Compound, Space group, System, Theory, Calculated energy band gap [eV]
TiCuAl2, "P4/mmm, tetragonal", using the ScCuAl2 cell parameters, r2SCAN, 0.00
Cs4BeSb2, "R-3m, rhombohedral", -, HSE06, 1.58
chromium monocarbide, "Fm-3m, cubic", -, HISS, 0.00
HgP2, "Pna21, orthorhombic", +0.75% strain applied along the [001] axis, HSE06, 1.95